DFT results

Formula; Symmetry; Case; Method; μ(Re) [μ_B]; Defect relaxation volume [Å³]; Shortest rhenium-carbon distance [Å]; Shortest rhenium-aluminum distance [Å]
Ta₂AlC; P6₃/mmc; substitutional Re on the Ta site; DFT-r2SCAN; 0; -3.4; 2.15; 2.77